Computed values

(101) surface of α-cristobalite SiO<sub>2</sub> with 4.9 Q³ silanols per nm², reaction O-H* + Si(OMe)4 → O-Si(OMe)3* + MeOH (first ligand exchange), slab area 1.63 nm² per cell / r²SCAN+rVV10 (remark: charges from the smooth valence density) / Bader charge on the reacting Si atom in the transition state 3.23 e
H-terminated 4H-SiC(0001) (one H per surface Si atom), etch step (*C)3Si• + CHF3(g) → (*C)3SiF + CHF2(g) (the dangling bond taking F from CHF3), supercell cross-section 0.98 nm² / r²SCAN+rVV10 (remark: on the hexagonally stacked one of this polytype's two terraces; charges from the smooth valence density) / Bader charge of the reacting Si atom at the transition state 2.44 e / Bader charge of the reacting C atom at the transition state 1.55 e / Bader charge of the reacting F atom at the transition state -0.67 e
bare β-Si3N4(0001), reaction WF5* → WF4* + F* (further dissociation; following WF6 → WF5* + F*; the grafted W is bonded to three N of the surface), 1.50 nm² cell / r²SCAN+rVV10 (remark: the starting surface has a lower form) / Bader charge of the reacting Si atom at the transition state 3.06 e / Bader charge of the reacting N atom at the transition state -2.38 e / Bader charge of the reacting W atom at the transition state 2.95 e / Bader charge of the reacting F atom at the transition state -0.73 e